{"formula": "Pr2Ru3Ge5(001) slab", "sg": "P4/mnc", "xc": "GGA-PBEsol", "surface energy [J/m2]": 1.47}
{"formula": "W3Mo3Ge2Si10", "sg": "P4mm", "xc": "r²SCAN", "formation energy [eV/atom]": -0.29}
{"formula": "MgBe2(PO4)2", "sg": "C2/c", "case": "gap: HSE06, wavelength: 589, thickness: 500", "xc": "r2SCAN with independent particles and HSE06's gap, where absorption reaches 1 per μm", "remark": "by direct transitions alone, 0.60 eV above the indirect gap", "photon energy at which absorption reaches 1 per μm [eV]": 8.30}
{"formula": "Pd2PtCu4", "sg": "P-1", "xc": "r²SCAN", "formation energy [eV/atom]": -0.13}
{"formula": "CsScF4", "sg": "Pmmn", "xc": "r²SCAN", "density [g/cm³]": 3.94, "energy above competing phases [meV/atom]": -1, "cohesive energy [eV/atom]": 5.27}
{"formula": "HfGe2", "sg": "P6_222", "xc": "GGA-PBEsol", "density [g/cm³]": 10.40, "energy above competing phases [meV/atom]": 33, "states at Fermi level [per eV per atom]": 0.35}
{"formula": "Fe2AsP3", "sg": "Pm", "xc": "r2SCAN+rVV10", "computed least direct gap [eV]": 0.83}
{"formula": "BPS3", "sg": "R-3", "xc": "HSE", "computed band gap [eV]": 3.71}
{"formula": "Co3CuAl4(110) slab", "sg": "Im-3m", "case": "slab: large", "xc": "r²SCAN", "adsorption energy of F by r2SCAN [eV]": -1.19}
{"formula": "Tl3AsSe3(02-21) slab", "sg": "R3m", "xc": "r2SCAN+rVV10", "surface energy [J/m2]": 0.33}
{"formula": "CuAlTeS", "sg": "I2_12_12_1", "xc": "HSE", "complexity factor of the holes in HSE06": 0.9, "hole mass in HSE06, in the lightest direction [mₑ]": 0.39, "hole mass in HSE06, in the heaviest direction [mₑ]": 1.10, "least vertical distance from the holes' band to the next, near its edge, in HSE06 [eV]": 0.18, "assured complexity factor of the holes in HSE06": 0.9, "assured density-of-states mass of the holes in HSE06 [mₑ]": 0.50}
{"formula": "LuCuThS4", "sg": "P4_122", "xc": "r²SCAN", "net magnetic moment [μB/atom]": 0.00}